formula & theory & remark & result \\
\hline
tetragonal Cr$_5$B$_3$ (001)/cubic ZnS (100) & r²SCAN+rVV10 with HSE06 band edges & this method failed a lab check: a barrier's change between two metals on one substrate & n-type SBH 1.56 eV; p-type SBH 1.84 eV \\
interface between Nb$_3$Ga and diamond (001) & r²SCAN with HSE06 band edges & this method failed its lab check & n-type SBH 3.64 eV; p-type SBH 1.65 eV \\
In (001)/1L-WS$_2$ junction & r²SCAN+rVV10 with HSE06 band edges & this method failed a lab check: a barrier's change between two contacts, against spectra & n-type SBH 0.492 eV; p-type SBH 1.575 eV \\
bcc Li (100)/rhombohedral FeBO$_3$ (10$\bar{1}$4) & r²SCAN+rVV10 with HSE06 band edges & this method failed a lab check: a barrier's change between two metals on one substrate & n-type SBH 0.97 eV; p-type SBH 2.76 eV \\
D0a TaNi$_3$ (010)/zircon-type NbBO$_4$ (110) & r²SCAN+rVV10 with HSE06 band edges & this method failed a lab check: a barrier's change between two metals on one substrate & n-type SBH 0.46 eV; p-type SBH 3.84 eV \\
tetragonal CuAl$_2$ (110)/orthorhombic SrSnO$_3$ (010) & r²SCAN+rVV10 with HSE06 band edges & this method failed a lab check: a barrier's change between two metals on one substrate & n-type SBH -0.05 eV; p-type SBH 3.62 eV \\
interface between ScCu$_2$Ga and InGaAs$_2$ (001) & r²SCAN with HSE06 band edges & this method failed its lab check & n-type SBH -0.36 eV; p-type SBH 0.88 eV \\
amorphous Ga0.5Ta0.5O1.45N0.36 on GaN & r²SCAN with hybrid band edges & a learned potential made the glass; this method failed a lab check: barrier for electrons & conduction band offset (CBO, Ga$_{0.5}$Ta$_{0.5}$O$_{1.45}$N$_{0.36}$ minus GaN) 1.384 eV \\